Computed values

| crystal | system | method | remark | log10 of the equilibrium fractional coverage by the intact molecule, ignoring reactions (250 °C) |
|---|---|---|---|---|
| α-cristobalite SiO2(101) with 4.9 Si-H per nm² | (dimethylamino)trimethylsilane adsorbed, 1.63 nm² cell, gas at 10 Pa | transition-state theory on ωB97M-V//r²SCAN+rVV10 | not checked against measurements | -9.0 |